We ran PBE0-D3(BJ)//ωB97X-D3(BJ) on the gas-phase dissociation PGMEA → CH3OCH2CHCH3 + OAc (parent molecule: 1-methoxy-2-propyl acetate) (remark: not checked against measurements) and found that its 0 K bond dissociation energy is 3.57 eV.